First-principles data

At the DFT-r2SCAN level, Oᵢ in V₂N [P-31m] (another low-energy configuration, substitutional O on the N sublattice with the ejected N left off-lattice, O with 6 V and 1 N neighbors and 0.17 Å from the closest N site of the perfect crystal) (remark: not checked against measurements) shows a ZPE-uncorrected site energy measured from the r2SCAN-preferred oxygen site (coordination of 6 V and 2 N) of 0.14 eV.
At the RPBE on rescaled r²SCAN geometries level, interstitial Cl in RhSi [Pnma] (another low site, Cl takes a site of Si and pushes that atom out, Cl next to 6 Rh and 1 Si, host Si displaced off the lattice sites, 0.48 Å from the nearest ideal Si site) (remark: not checked against measurements) shows a ΔE without ZPE vs. the lowest-energy r2SCAN site (Cl next to 4 Rh and 3 Si, host Si off-lattice) of 0.15 eV.
According to RPBE on rescaled r²SCAN geometries, Bᵢ in MoN [Pnma] (alternative low-energy site, B coordinated by 3 N, 1.65 Å from the nearest ideal N position) (remark: not checked against measurements) has an energy relative to r2SCAN's most stable site (B next to 1 N, host N displaced off the lattice sites), without zero-point energy of 0.20 eV.
At the DFT-r2SCAN level, Clᵢ in IrSi [Pnma] (another low-energy configuration, Cl with 2 Si and 3 Ir neighbors and 0.74 Å from the closest Si site of the perfect crystal, host Si pushed off-site) (remark: not checked against measurements; the small cell strains the interstitial, raising its energy) shows a relative energy above the r2SCAN lowest-energy site, where Cl has 1 Si and 3 Ir nearest neighbors and host Si atoms are relaxed off their lattice sites, no ZPE of 0.12 eV.
According to DFT-r2SCAN, Hᵢ in Ti₃SiC₂ [P6₃/mmc] (H in another low-energy site, 3×Ti + 3×Si + 1×C coordination, 2.03 Å away from the nearest ideal Si site) (remark: not checked against measurements) has a ZPE-uncorrected site energy measured from the r2SCAN-preferred hydrogen site (coordination of 2 Ti and 3 Si) of 0.09 eV.
According to DFT-r2SCAN, interstitial Ar in Ni3Si [Pm-3m] (another low site, Ar takes a site of Si and pushes that atom out, Ar next to 10 Ni and 2 Si, host Si displaced off the lattice sites, 0.53 Å from the nearest ideal Si site) (remark: not checked against measurements; the lowest interstitial has a host atom off its site, which may take a high barrier to reach; the small cell strains the interstitial, raising its energy) has a site energy relative to the r2SCAN minimum, Ar surrounded by 11 Ni and 1 Si with a single Si-on-Ni antisite and displaced host Ni, ZPE-uncorrected of 0.07 eV.
At the r²SCAN+rVV10 on rescaled r²SCAN geometries level, Oᵢ in NiSi [Pnma] (non-ground-state low-energy site, O with CN 3 (Si), host Ni off-site, d = 1.17 Å from nearest ideal Ni site) (remark: not checked against measurements) shows a ZPE-uncorrected site energy measured from the r2SCAN-preferred oxygen site (coordination of 1 Si and 3 Ni) of 0.01 eV.